Formula & Space group & Theory & Volume [Å³ per atom] \\
\hline
ZnAg2Ba & R3m & r2SCAN & 26.5 \\
Co2P3O10 & C2/c & r²SCAN+U & 15.1 \\